Computed values

hybrid DFT (HSE06) gives Cs4BaSr3Bi4 (I-42m) (+1.6% biaxial strain in the (001) plane, other dimensions held) a computed bandgap energy of 1.09 eV.